Calculated properties

formula; symmetry; system; method; result
Al₃Ga₆InMg₅Te₂₀; C2; -; derived from HSE06, and from the study of doping limits (r²SCAN, against HSE06's band edges); span between the two doping limits 0.78 eV
Na2InGaGe4N8; Pc; (010) surface, against: water; band alignment in G0W0 (on r²SCAN's bands); "ionisation energy by G0W0 6.23 eV; electron affinity by G0W0 3.04 eV; margin for making hydrogen at pH 7 by G0W0 0.99 eV; margin for making oxygen at pH 7 by G0W0 0.98 eV; limiting margin for splitting neutral water by G0W0 at the most stable face 0.98 eV"
Tl3LuAlCl15; C2221; -; r²SCAN; bulk modulus 6 GPa
BeZnO₂; Pna2₁; -; r²SCAN; formation energy -2.27 eV/atom